DFT results

A nanosheet of PbS was studied in PBE, where its hole mass (harmonic mean over directions) equals 0.168 m_e. Within PBEsol, CdP4STi4 (I4/mmm) (remark: without LO-TO splitting) is found to have a highest zone-center phonon frequency of 390 cm⁻¹. Within MACE-MPA-0 (machine-learned potential), BiSbSe3 (Immm) (remark: without LO-TO splitting) is found to have a highest zone-center phonon frequency of 160 cm⁻¹. TaWCr2P4 (Amm2) (at 6 GPa) was studied in LDA, where its calculated band gap equals 0.00 eV. Within SevenNet-l3i5 (machine-learned potential), HfLi2Ta (Pmm2) is found to have a formation energy of 0.38 eV per atom. Ga2NSb (R3m) was studied in PBE (remark: without LO-TO splitting), where its highest zone-center phonon frequency equals 515 cm⁻¹. CN4Ti4V (Immm) (+1.6% biaxial strain parallel to (001)) was studied in r2SCAN, where its longest distance from N to its first shell of neighbours equals 2.157 Å and its strain normal to the (001) plane equals -0.914 %. C6Si5Sn (P3m1) (uniaxial strain ∥ [0001]: +2.4%) was studied in PBE0@PBE, where its calculated smallest direct gap equals 3.717 eV. Within r2SCAN, Ga2Al2N3Sb (Pm) (-0.75% biaxial strain in the (001) plane) is found to have a density of states within about 0.2 eV of the Fermi level of 0.085 states/eV per atom. Br2CdGeO2 (Pmm2) was studied in LDA, where its volume equals 18.1 Å³ per atom. O5VW (Pnma) was studied in PBE+U, where its formation energy equals -2.26 eV per atom. Within r2SCAN, a nanosheet of In3SSe2 is found to have an ionization potential of 6.33 eV.